Simulation summary

P-type transport in Sn2AgYSe4 in #10 was studied in r2SCAN with spin–orbit coupling (remark: The undoped crystal's own electrons and holes change the coefficient by 10 μV/K or more up to 10¹⁸ per cm³ at 600 K and up to 10¹⁹ at 900 K, and the second set's often at heavier doping and lower temperature too. Those values hang on the gap, and on giving electrons and holes the same relaxation time. r2SCAN usually makes a gap too narrow. HSE06 gives these bands a gap of 0.90 eV), where its peak relaxation-time-normalized power factor at room temperature equals 20 ×10¹⁰ W/(m K² s), its peak relaxation-time-normalized power factor at 600 K equals 49 ×10¹⁰ W/(m K² s) and its peak relaxation-time-normalized power factor at 900 K equals 74 ×10¹⁰ W/(m K² s).

SnBSe3 in #1 (at a temperature of 300 K) was studied in r2SCAN+rVV10, where its cubic-to-harmonic force ratio in percent at classical thermal displacements equals 17, its four-phonon percentage of the total scattering rate of heat-carrying phonons equals 9 and its off-diagonal contribution to lattice thermal conductivity in percent equals 9.

Al4HfC4 in #164 was studied in r2SCAN, where its slope of ω(P) for the highest-energy phonon equals 5.8 cm-1/GPa, its −∂ln ν/∂ln V for the topmost phonon mode equals 1.24, its lowest mode Grüneisen parameter γi, excluding modes below 50 cm-1 equals 0.4 and its volumetric elastic modulus equals 188 GPa.

Sr2ZnBiAs in P21/m (at 300 K) was studied in r2SCAN+rVV10, where its median velocity of phonons carrying heat along the worst-conducting direction equals 1.1 km s⁻¹ and its κ-weighted median phonon lifetime for transport along the least conductive direction equals 13 ps.